crystal, system, theory, remark, result
(101) face of alpha-cristobalite SiO2 carrying 4.9 hydroxyls per square nanometre as single silanols, "Cl atom (in Cl3H2HfO2Y; bonded to Hf; accepting an H bond from O; one of 3 alike) of the adsorbed product of the step Y-O-H* + HfCl4 → Y-O-HfCl3* + HCl (earlier: YCp3 binds at O-H and loses Cp as CpH, then H2O replaces the grafted group's Cp with OH, releasing CpH (twice)), 0.61 nm⁻² coverage", HSE06 ΔSCF on r2SCAN+rVV10 geometries, "not checked against measurements; one OH had gained or lost an atom beforehand, which the equation doesn't show; the product may have lower forms", Cl 2p3/2 XPS chemical shift referenced to the Cl atom bonded to Hf in the free HfCl4 molecule -0.72 eV
clean (0001)-oriented α-Al2O3 surface, "Cl atom (bonded to Al of the surface) of reacted BCl3 (split into BCl2 (on Al and O) and Cl (on Al)), 0.73 nm⁻² coverage", r2SCAN ΔSCF on r2SCAN+rVV10 geometries, not checked against measurements; other products may be lower, Cl 2p3/2 XPS chemical shift referenced to the Cl atom bonded to B in the free BCl3 molecule -3.59 eV; initial-state Cl 2p3/2 chemical shift referenced to B-bonded Cl in the free BCl3 molecule -2.71 eV; core-hole screening part of the Cl 2p3/2 CLS relative to Cl bonded to B in an isolated BCl3 molecule -0.88 eV
Ru(0001)-(2×2) with 0.25 ML of O in hcp sites, "Cl atom (bonded to 3 Ru of the surface) of reacted SOCl2 (split into OS (on Ru) and 2 × Cl (on Ru)), 0.99 nm⁻² coverage", RPBE ΔSCF on r2SCAN+rVV10 geometries, not checked against measurements; other products may be lower, Cl 2p3/2 binding energy shift relative to Cl bonded to S in gas-phase SOCl2 (work function of the adsorbate-free surface added) -2.80 eV
OH-terminated amorphous HfO2 (6.7 OH nm⁻²), "Cl atom (no bond to the surface; accepting 4 H bonds from O) of reacted Si2Cl6 (split into Cl5Si2 (on O) and Cl (with no bond to the surface)), 0.84 nm⁻² coverage", HSE06 ΔSCF on r2SCAN+rVV10 geometries, "not checked against measurements; one small patch, and a learned potential made the glass; other products may be lower", Cl 2p3/2 XPS chemical shift referenced to the Cl atom bonded to Si in the free Si2Cl6 molecule -4.53 eV